DFT results

AbC/BcA-stacked SnSSe over SnS2 (Se, Sn and S planes from the bottom up), stacking order: bottom → top, anions: uppercase, in-plane lattices: strained to match by r²SCAN+rVV10 (remark: not checked against measurements) => ΔE relative to AbC AbC stacking 9.69 meV per unit cell, interlayer distance between facing atomic planes 3.199 Å, out-of-plane potential difference (top minus bottom, in vacuum) -278.8 mV, in-plane rigid-layer mode frequency 15.0 cm⁻¹, interlayer breathing mode frequency in the rigid-layer approximation 29.6 cm⁻¹, 2D electron density lost by the bottom layer to the top layer -0.90 ×10¹² cm⁻²
a bilayer of ZrSSe (S-Zr-Se from the bottom) on ZrSe2 in AbC CaB stacking, sites lettered from the bottom, anions in capitals, strained to a common lattice by rev-vdW-DF2 (remark: not checked against measurements; sensitive to the choice of valence shells) => ΔE relative to AbC AbC stacking 82.32 meV per unit cell, interlayer distance between facing atomic planes 3.511 Å
two-layer PtSSe on PtS2 heterostructure in the AbC CaB stacking, with Se-Pt-S sequence from the bottom in the top layer, stacking order: bottom → top, anions: uppercase, in-plane lattices: strained to match by optB86b-vdW (remark: not checked against measurements; sensitive to the choice of valence shells) => ΔE relative to AbC AbC stacking 107.98 meV per unit cell, interlayer distance between facing atomic planes 3.665 Å
vertically stacked bilayer of HfSSe over SnS2 (HfSSe ordered Se-Hf-S from below) at the midway point between AbC AbC and AbC BcA stacking, stacking order: bottom → top, anions: uppercase, in-plane lattices: strained to match by optB86b-vdW (remark: not checked against measurements; sensitive to the choice of valence shells) => ΔE relative to AbC AbC stacking 24.32 meV per unit cell, interlayer distance between facing atomic planes 3.137 Å
parallel bilayer of CdCl2 in AbC CaB stacking, stacking written from the bottom layer up, anion sites capitalized by HSE06-D3(BJ) on r²SCAN+rVV10 geometries (remark: not checked against measurements; sensitive to the layer spacing, which this method didn't relax) => ΔE relative to AbC AbC stacking 67.68 meV per unit cell
bilayer of CdI2-type ZnBr2 on SnSe2 with parallel layers in AbC/BcA stacking, stacking order: bottom → top, anions: uppercase, in-plane lattices: strained to match by HSE06-D3(BJ) on r²SCAN+rVV10 geometries (remark: not checked against measurements; sensitive to the layer spacing, which this method didn't relax) => ΔE relative to AbC AbC stacking 7.45 meV per unit cell
AbC BcA parallel bilayer of CdI2-structured PbCl2, stacking written from the bottom layer up, anion sites capitalized by r²SCAN+rVV10 (remark: not checked against measurements) => ΔE relative to AbC AbC stacking -28.33 meV per unit cell
bilayer of BiTeCl (Cl-Bi-Te from the bottom) on BiTeCl (Te-Bi-Cl from the bottom) in AbC CaB stacking, stacking written from the bottom layer up, anion sites capitalized by LDA (remark: not checked against measurements) => ΔE relative to AbC AbC stacking 64.64 meV per unit cell, interlayer distance between facing atomic planes 3.459 Å
bilayer of BiTeI (I-Bi-Te from the bottom) on BiTeI (Te-Bi-I from the bottom) midway between AbC AbC and AbC BcA stacking, stacking written from the bottom layer up, anion sites capitalized by rev-vdW-DF2 (remark: not checked against measurements; sensitive to the choice of valence shells) => ΔE relative to AbC AbC stacking 19.62 meV per unit cell, interlayer distance between facing atomic planes 3.425 Å
parallel heterobilayer of MgCl2 on PtS2 with AbC BcA stacking, stacking order: bottom → top, anions: uppercase, in-plane lattices: strained to match by HSE06-D3(BJ) on r²SCAN+rVV10 geometries (remark: not checked against measurements; sensitive to the layer spacing, which this method didn't relax) => ΔE relative to AbC AbC stacking 3.93 meV per unit cell
AbC BcA parallel bilayer of CdI2-structured CaCl2, stacking written from the bottom layer up, anion sites capitalized by r²SCAN+rVV10 (remark: not checked against measurements) => ΔE relative to AbC AbC stacking -13.64 meV per unit cell